Calculations on BiSn4Mg8 [Pm-3m] with r²SCAN yield an absorptive part of the interband relative permittivity at 3 eV of 21 and an absorptive part of the interband relative permittivity at 5 eV of 3.4.